Rb2InAlSe4 [I-42m]; DFT (PBEsol); formation energy: -0.99 eV per atom
InGa2Sb3 [P3m1]; DFT (PBEsol); formation energy: -0.09 eV per atom
TiTaVSi6 [P2]; DFT-LDA (remark: doubtful: it includes the strain energy of another functional's geometry); formation energy: -0.61 eV per atom
Hf2ZrTiO8 [P-4m2]; MACE-MPA-0 (machine-learned potential); formation energy: -3.44 eV per atom
Ti6Fe7Ga8Al8 [Fm-3m]; DFT (PBE); formation energy: -0.29 eV per atom
ZrWN2 [P-6m2]; WC; formation energy: -1.12 eV per atom
PbCd2SSe2 [Imm2]; PET-OMat-S (machine-learned potential); formation energy: -0.53 eV per atom
Ru7Si4 [P-6m2]; DFT (PBE); formation energy: -0.20 eV per atom
RuMn [Pm-3m]; DFT (PBE); formation energy: 0.02 eV per atom
TaPBr [P-6m2]; r2SCAN meta-GGA (remark: doubtful: it includes the strain energy of another functional's geometry); formation energy: -0.31 eV per atom
In3PAsSb [P3m1]; PET-OMat-S (machine-learned potential); formation energy: -0.15 eV per atom
Ba2MnCoO6 [P4/mmm]; revPBE (remark: doubtful: it includes the strain energy of another functional's geometry); formation energy: -1.94 eV per atom
Sc3In2Al3N8 [C2/m]; DFT (PBEsol); formation energy: -1.13 eV per atom
BaCaSn2O6 [P4/mmm]; DFT (PBEsol); formation energy: -2.23 eV per atom
InGaScAs3 [I4mm]; DFT (PBE); formation energy: -0.42 eV per atom
SnGeO4, 2D sheet; DFT (PBE); formation energy: -1.45 eV per atom